DFT results

compound & symmetry & case & functional & remark & E$_{surf}$ [J/m^2] \\
\hline
ZrPdSn & P63/mmc & (11-20) surface, 9.3 Å film & DFT (r2SCAN) & - & 1.44 \\
YNiIn$_2$ (0 0 1) & Cmcm & 3.6 Å thin film & DFT (r2SCAN) & - & 1.38 \\
TaPd$_2$Zn (1 1 0) & P4/mmm & 6.0 Å thin film & DFT (r2SCAN) & - & 2.02 \\
Ta$_2$Mo$_3$ (1 1 0) & P4/mmm & 9.0 Å thin film & hybrid DFT (HSE06) & doubtful: it includes the strain energy of another functional's geometry & 3.06 \\
InGeBr$_3$ (10$\bar{1}$1) & R$\bar{3}$ & 12.2 Å thin film & DFT-PBEsol & - & 0.11 \\
CrB-type niobium monoboride (1 0 0) & - & 9.8 Å thin film & DFT-PBEsol & - & 4.17 \\
SrAuAg (1 1 0) & Pnma & 4.0 Å thin film & SG4 & doubtful: it includes the strain energy of another functional's geometry & 0.85 \\
SrCu$_2$SiS$_4$ (1 0 0) & I$\bar{4}$2m & 15.3 Å thin film & DFT (LDA) & doubtful: it includes the strain energy of another functional's geometry & 0.68 \\